Calculated properties

According to ωB97X-D3(BJ), gaseous Fe(chd)(CO)3 (name: tricarbonyl(1,3-cyclohexadiene)iron) has a zero-point vibrational energy of 4.178 eV.

According to HSE06 on r2SCAN geometries, a Ga atom (neighbours O at 1.82, 1.87 and 1.94 Å; H at 1.57 Å; nearest metal Ga at 3.14 Å; 1.57 Å from the defect) at an O vacancy holding two H (charge +2; as one H on metal and a hydroxyl; the missing O was bonded to 2 Ga and 1 Zn; nearest metals Ga at 1.9 Å, Ga at 2.2 Å, Zn at 2.6 Å, Ga at 3.0 Å and Ga at 3.6 Å) in In-Ga-Zn oxide (amorphous, 1:4:1 metal atomic ratio) (remark: such values missed their lab check; a learned potential made the glass; the sign means little, as η is near 1) has a ⁷¹Ga C_Q of -23.6 MHz and a η (EFG) of 0.91.

According to harmonic transition-state theory on r2SCAN+rVV10//rev-vdW-DF2, the reaction HF* → F* + H* on Si-terminated PtSi(011) (axes b < a < c) precovered with 5.7 F per nm² (1.58 nm² cell) (remark: the same calculation in rev-vdW-DF2 missed its lab check on clean surfaces' barriers; the surface itself rearranges; the layer rearranges into a lower form than its reference; counts from the reactant's rearranged layer; the top may be too high, as its layer is in a higher form than the reactant's) has a log10 of the forward rate constant in s⁻¹ at 200 °C of -0.4, a log10 of the forward rate constant in s⁻¹ at 300 °C of 1.7 and a log10 of the forward rate constant in s⁻¹ at 400 °C of 3.2.

At the optB88-vdW//rev-vdW-DF2 level, the Ni(PF₃)₄* → Ni(PF₃)₃* + PF₃* step on a mixed Ni/Si-terminated NiSi(111) slab carrying 2.6 co-adsorbed N(CH₃)₂ per nm² (1.54 nm² cell) (remark: the same calculation in rev-vdW-DF2 missed its lab check on clean surfaces' barriers; no saddle was found on the path) shows a maximum energy along the proposed reaction path, relative to the adsorbed reactant of 0.97 eV and an E_max(proposed path) − E(gas-phase reactant) of 0.23 eV.

At the rev-vdW-DF2 level, an ordered monolayer of the thiol C10H5F17S (R-SH → RS* + H*, R = 1H,1H,2H,2H-perfluorodecyl, H* on a surface anion) on unmodified AlN (101̄0) surface (remark: not checked against measurements; a small difference, which magnifies errors; at one density or more, a packing with broken molecules is lower, so the layer may not last) shows a ΔE_rxn per additional molecule for a coverage change from 2.16 to 2.59 nm⁻² (exothermic if negative) of -2.9 eV and a ΔE_rxn per additional molecule for a coverage change from 2.59 to 3.24 nm⁻² (exothermic if negative) of -4.2 eV.

At the rev-vdW-DF2 level, AlH(CH₃)₂ adsorbed on the mixed aluminum/scandium-terminated (111) face of Al₃Sc already covered with 4.3 N(CH₃)₂ species per square nanometer (1.16 nm² cell) (remark: this method missed its lab check on clean surfaces) shows a chemisorption or physisorption energy (negative if bound) of -1.55 eV.

According to r2SCAN+rVV10, a surface O atom (bonded to Si; accepting an H bond from N, accepting an H bond from O; 0.4 Å below the adsorbate-free surface's top heavy atom) beside reacted HNMe2 (turned into C2H8N (with H from the slab, with no bond to the surface)) on low quartz SiO₂(101̄0) with 7.6 vicinal hydroxyls per nm² (coverage 0.76 per nm²) (remark: other products may be lower) has a d(O–Si) of 1.58 Å, a H-to-acceptor distance in the hydrogen bond received from oxygen of 1.49 Å and a H-to-acceptor distance in the hydrogen bond received from nitrogen of 1.36 Å.

At the RPBE//rev-vdW-DF2 level, the reaction Rh(acac)(cod)* → Rh(cyclo[CCH2CH2CHCHCH2CH2CH])(acac)* + H* on Rh(211) (acac: acetylacetonate, cod: 1,5-cyclooctadiene) shows an activation barrier relative to the adsorbed reactant of 0.28 eV and an E_a,app (from the gas-phase reactant) of 0.12 eV.

At the PBEsol level, Mn substituting for Si at the Σ3 (112)[1-10] symmetric tilt grain boundary in fluorite CoSi2 (one solute atom per 1.04 nm²) (remark: not checked against measurements) shows a minimum segregation energy over all sites, relative to a substitutional site in bulk CoSi₂ (negative if bound) of -0.63 eV.

According to TASK, Fe on Ga's site with added H near the interface of Al2O3 on GaN(0001) (3.4 Å into the GaN from interface 1, the Ga face, (0001), of GaN against Al2O3) (remark: one site in one model; shallow levels aren't counted; the passivant doesn't stay bonded at the defect; its depth differs with its charge) has a thermodynamically stable charge state for E_F at the GaN valence band maximum of 1 e and a stable charge q at the GaN conduction-band edge Fermi level position of 0.00 e.

At the RPBE on r2SCAN geometries level, vacancy-mediated Cr diffusion in W₂C (space group P3̄1m) (on W's site, paired with a vacancy of W) shows a Cr magnetic moment in the lowest-energy configuration of 1.31 μB.

According to ωB97M-V/SMD//B3LYP-D4, the reaction in which HF₂⁻ cleaves the Ti–N bond of TiF₃-NH₂, a model fragment of an oxidised titanium nitride surface, in an aqueous medium (3 further explicit waters, etchant at 1 mol/L, a path on which the metal first binds the new group) (remark: this method missed its lab check; includes the metal's uptake of water; the metal may hold too few waters) has an electronic energy of the entrance-channel complex relative to the separated-reactant asymptote of -176.0 kJ mol⁻¹, an electronic energy of the first transition state (Ti-F bond formation) relative to the separated reactants of -136.9 kJ mol⁻¹, an electronic energy, with respect to the isolated reactants, of the intermediate with the bond unbroken and a new group other than H2O bound to the metal centre of -195.8 kJ mol⁻¹, an electronic energy of the titanium–nitrogen bond cleavage transition state (TS2) referenced to the infinitely separated reactants of -145.9 kJ mol⁻¹ and an E_el(product complex) − E_el(separated reactants) of -234.0 kJ mol⁻¹.

According to PBEsol ΔSCF on HSE06 geometries, an O atom (bonded to 3 Al at 1.74 to 1.92 Å; 2.2 Å from the defect's centre; 5.0 Å into the amorphous Al2O3 from the interface at the Si face (0001) of 4H-SiC) at an O vacancy (charge +2; 5.3 Å into the amorphous Al2O3 from the interface at the C face (000-1) of 4H-SiC) in a stack of Al₂O₃/4H-SiC(0001) interface (remark: atoms' shifts narrowly missed their lab check; one small model of the interface; includes a wider rearrangement of the stack) has a ΔBE(O 1s), final-state component, w.r.t. avg. BE inside defect-free a-Al₂O₃ of -0.06 eV.

According to rev-vdW-DF2, the elementary step CH₃OH(ad) → CH₂OH(ad) + H(ad) on acac-modified Ir(211) (ligand density 1.6 nm⁻²) (1.82 nm² cell, acac: acetylacetonate) (remark: this method missed its lab check on clean surfaces' barriers; the layer has a lower arrangement that the search missed; the layer rearranges into a higher form than its reference, and a lower one may exist; the search may have missed a lower arrangement of the layer; any barrier to entering the layer is left out) has an E_a,app (from the gas-phase reactant) of -0.43 eV.

At the ωB97M-V/SMD//B3LYP-D4 with 12 explicit outer waters plus a DLPNO-CCSD(T) correction found without them level, the dissociation step [ScF₂(H₂O)₄]⁺ = [ScF₂(OH)(H₂O)₃] + H⁺ (aqueous) (remark: the same calculation in ωB97M-V/SMD missed its lab check; the method's mean absolute error on like measurements is 1.9 log units) shows a negative base-10 logarithm of the acid dissociation constant at 25 °C of 11.7.

According to optB88-vdW//rev-vdW-DF2, Ru/Si-terminated CsCl-type RuSi(110) precovered with 14.4 Si per nm², with Si₃H₈ adsorbed (0.97 nm² cell) (remark: the same calculation in rev-vdW-DF2 missed its lab check on clean surfaces; an adsorbate has partly split; it may split as it lands; the clean surface was searched harder than the layer; it binds differently on the clean surface) has a weakening of adsorption relative to the clean surface (positive if weaker) of 2.84 eV.